DFT results

When B on Si's site next to interstitial H in 4H-SiC (P63mc) (4H polytype, charge -1, spin 1/2, on the hexagonal site of Si, about C3v symmetry, nucleus: C with 4 Si at 1.88 to 1.89 Å, 3.55 Å from the atom with the most spin, mean of 3 alike) is calculated with DD-PBE0 on HSE06 geometries, the isotropic ¹³C hyperfine coupling a is 18.9 MHz, the axial ¹³C hyperfine coupling b (A∥ = a + 2b) is 0.22 MHz and the net spin on the atom (in its Voronoi cell) is 0.003 electrons.